First-principles data

According to transition-state theory on r2SCAN+rVV10 (no better than guessing on published processes), the initial uptake of bis(ethylcyclopentadienyl)ruthenium after the inhibitor acetylacetone (enol) (100 Pa; a layer with a one-molecule gap in each cell wherever it stays) on clean Cu(111) vs. methylated amorphous SiO2 as a proxy for SiOCH, with Si-CH3 and OH densities of 2.8 and 1.4 nm⁻² (precursor partial pressure 10 Pa) (remark: this method missed its lab check on sticking probabilities; first steps on ideal surfaces, not a film's selectivity; one patch of a glass that a learned potential made; the slab may have a lower form; this approach missed its lab check on selectivity; uptake on Cu(111) may be too high; uptake on SiOCH may be too high) has a log10 of the uptake rate on Cu(111) over that on SiOCH (250 °C) of 7.4 and a log10 of the uptake rate on Cu(111) over that on SiOCH (350 °C) of 5.5.